reaction Ru(cod)(CO)3(g) + 19 N2O(g) → Ru(s) + 11 CO2(g) + 6 H2(g) + 19 N2(g), cod: 1,5-cyclooctadiene / ωB97M(2) with measured sublimation enthalpies (remark: the same calculation in ωB97M-V missed its lab check) / ΔH_298K for the reaction -56.63 eV